## a-LaAlO3, reaction La-O + NH3 → La-NH2 + H-O of one molecule with one La-O bond, at one 2.45 Å bond picked as typical, with the attacked La bonded to 6 O, and the leaving O to 1 Al and 3 La at angles of 99°, 112° and 121° to the bond, at the transition state
r²SCAN+rVV10 results
remark: a learned potential made the glass; other bonds change too; the attacked bond doesn't fully break; a higher saddle may lie on the way
QTAIM charge of the attacked La center: 2.16 e
QTAIM charge of the leaving O atom: -1.47 e
Bader charge q of the N from the incoming molecule: -1.51 e
transferred-H Bader charge: 0.54 e